Computed values

- α-LiFeO2-type lithium indium oxide: DFT-HSE06 computed Eg (direct) 4.10 eV
- AgAuS (Cmme): DFT-HSE06 computed Eg (direct) 2.64 eV